Computed values

Compound & Space group & Theory & Remark & Energy of mixing ΔE$_{mix}$ (reference states: CaBiS$_{2}$Br and CdBiS$_{2}$Br, both in space group C2/m) [meV/atom] \\
\hline
CaCdBi$_{2}$S$_{4}$Br$_{2}$ & #12 & vdW-DF-cx & doubtful: it includes the strain energy of another functional's geometry & -15.18 \\